Calculated properties

* Mg2YSnN in P4/mmm, neutral C at an interstitial site, 30-site supercell: HSE DOS near EF (about ±0.4 eV) 0.066 states/eV per atom
* Ru5PtAg4Cu4 in P-1: GGA-PBEsol DOS near EF (about ±0.4 eV) 0.874 states/eV per atom, energy of mixing ΔE_mix (reference states: Pt3Ag2Cu2 and Ru3Ag2Cu2, both in space group C2/m) 10.55 meV per atom